Simulation summary

| Crystal | Symmetry | Case | Theory | Remark | Result |
|---|---|---|---|---|---|
| gas-phase reaction C6H5NH2 + Si(NH2)4 → NH3 + Si(NH2)3(NHC6H5) | - | second reactant: a molecular model of an amino group; surface modeled: silicon nitride | r²SCAN-D4//ωB97X-D3(BJ) | not checked against measurements | enthalpy of reaction at 298 K -3.6 kJ mol⁻¹ |
| beta-Si3N4 | P63/m | B on Si's site next to a vacancy of N, charge 0, Cs symmetry | RPBE at r²SCAN's lattice | - | interatomic distance d_B–N from the defect B, averaged over 3 adjacent N atoms 1.488 Å |
| CH2CCH2 adsorbed on Mo(321) | - | - | r²SCAN+rVV10//rev-vdW-DF2 | the same calculation in rev-vdW-DF2 missed its lab check on binding energies | harmonic free energy of adsorption at 10 Pa and 200 °C -2.13 eV; harmonic free energy of adsorption at 10 Pa and 300 °C -1.85 eV; harmonic free energy of adsorption at 10 Pa and 400 °C -1.58 eV |
| amorphous Ga-Zn oxide (Ga:Zn = 2:1) | - | Ga atom (neighbours O at 1.86, 1.86, 1.89 and 1.94 Å; nearest metal Ga at 3.09 Å; 4.28 Å from the defect) at an O vacancy (charge +1; the missing O was bonded to 2 Ga and 2 Zn; nearest metals Ga at 1.8 Å, Ga at 2.0 Å, Zn at 2.5 Å, Zn at 2.5 Å and Zn at 2.8 Å) | HSE06 on r²SCAN geometries | a learned potential made the glass; this form is never the stable one in HSE06 | spin-up minus spin-down s-electron count in the atomic PAW sphere 0.020 electrons; p contribution to the atom's net spin in its projector augmented-wave (PAW) sphere 0.013 electrons; d-projected spin population within the atomic PAW sphere 0.001 electrons |
| wurtzite-type ZnO with strontium substituted on 33.3% of the cation sites | - | cell and ions relaxed to zero stress, one Zn₃₂Sr₁₆O₄₈ SQS cell, single ferroelectric domain | r²SCAN+rVV10 | this method missed its lab check; uncertain, as one strain is very soft; linear only in small strains | piezoelectric charge constant d33 42.3 pm/V; piezoelectric charge constant d31 -25.9 pm/V; piezoelectric charge constant d15 -40.1 pm/V |
| Cu substituting for W at the (211) twin boundary in C11b WSi₂ | - | solute coverage of one atom per 0.85 nm² | RPBE | not checked against measurements | ΔE_seg for the lowest-energy segregation site, bulk WSi₂ substitutional reference (negative = attractive) -0.92 eV |
| decomposition of adsorbed Ta(NH)Br₂ to adsorbed Ta(NH)Br and adsorbed Br on the nitrogen-terminated (10-11) face of ε-TaN | - | - | rev-vdW-DF2 | this method missed its lab check; the saddle is mainly another motion than the bond's breaking | E_a from the adsorbed reactant 0.45 eV |
| an O vacancy near the interface of amorphous Al2O3 on amorphous InGaZnO4 | - | 0.2 Å into the amorphous InGaZnO4 from interface 1 | DFT-r2SCAN | one site in one model; shallow levels aren't counted; a lower structure may be missing | q for E_VBM ≤ E_F ≤ E_CBM in a-InGaZnO₄ 2 e |
| CuAu-I ordered InGaAs2 | P-4m2 | vacancy of In, an ordered alloy, in its lowest form at each charge | DD-r²SCAN | not checked against measurements | algebraically smallest eigenvalue of P_ij, the elastic dipole tensor, in the 0 charge state (positive if the crystal expands) -10.3 eV; P_2 (q = 0), elastic dipole tensor eigenvalue with P_1 ≤ P_2 ≤ P_3 (positive for expansion) -9.8 eV; largest principal value of the elastic dipole tensor in charge state 0 (positive for lattice expansion) -3.7 eV |
| the gas-phase reaction MnCp(CO)2(PMe3) → MnCp(CO)(PMe3) + CO | - | - | a collision-limit estimate on PBE0-D3(BJ) | not checked against measurements | log10 k_∞ (s⁻¹), upper bound, 200 °C -2.1; log10 k_∞ (s⁻¹), upper bound, 300 °C 1.7; log10 k_∞ (s⁻¹), upper bound, 400 °C 4.3 |
| gaseous SbCl2⁺ | - | singlet, cation of: antimony dichloride | ωB97X-D3(BJ) | - | harmonic vibrational frequency of mode 1 of 3 (ascending order) 152 cm^-1; harmonic vibrational frequency of mode 2 of 3 (ascending order) 449 cm^-1; harmonic vibrational frequency of mode 3 of 3 (ascending order) 461 cm^-1 |
| α-cristobalite SiO2(101) with 4.9 single silanols per nm² | - | reaction O-Sn(NMe2)3* + H2O + H2O → O-Sn(NMe2)2(OH)* + HNMe2 + H2O (co-reactant's ligand exchange; following O-H* + Sn(NMe2)4 → O-Sn(NMe2)3* + HNMe2; the grafted Sn is bonded to one O of the surface), 1.63 nm² cell | r²SCAN+rVV10 | this method missed its lab check on barriers | ΔE‡ (from the adsorbed state) 0.11 eV; ΔE_TS with reactants at infinite separation as reference -1.14 eV; E_a,rev (from adsorbed products) 0.59 eV; energetic span δE, max(E_j − E_i) with state j after state i, desorption included 1.49 eV |
| regular Si-Si bond with added F near the interface of nitrided SiO2 on Si(001) | - | 1.2 Å from interface 1 on the Si side | DFT-r2SCAN | one site in one model; not checked against measurements | energy required to remove F as a free atom with E_F at the top of the Si valence band 4.69 eV; F detachment energy to a free atom (electron chemical potential at Si midgap, positive if bound) 4.31 eV; F binding energy with respect to the isolated atom, Fermi energy at the conduction-band edge of Si (positive if binding is favourable) 4.25 eV |
| amorphous In-Zn oxide (In:Zn = 1:2) | - | Zn atom (bonded to 4 O at 1.89 to 2.11 Å), defect-free, quenched sample 2 | LAK on r²SCAN geometries | such values missed their lab check; a learned potential made the glass | ⁶⁷Zn quadrupole coupling constant (C_Q) 28.9 MHz |
| monoclinic HfO₂ | - | W interstitial defect, charge +3, spin 1/2, about C1 symmetry, nucleus: Hf with 7 O at 2.04 to 2.25 Å, 3.86 Å from the atom with the most spin | DFT-HSE06 | - | ∫(ρ↑ − ρ↓) dV over the atom's Voronoi cell 0.003 electrons; d-orbital spin population in the atom's PAW sphere 0.003 electrons |
| c-BN | - | substitutional S on the N site complexed with substitutional C on the N site, charge +1, Cs symmetry, atom: the defect's C, with 4 B as neighbours | DFT-r2SCAN | - | ω_E (stiffest axis, all other atoms clamped) 975 cm^-1; single-atom vibrational frequency along the axis of intermediate stiffness with all other atoms frozen 927 cm^-1; lowest principal Einstein frequency of the atom with the rest of the lattice held fixed 736 cm^-1; highest single-atom vibrational wavenumber in a 96-site cell with one k-point and all other atoms frozen 988 cm^-1 |